Simulation summary

Q: What does r²SCAN give for Ti₃VRu₈Ge₃Si (Pm-3m, No. 221) (remark: the magnetic order is undecided)?
A: The net magnetic moment is 0.07 μB per atom.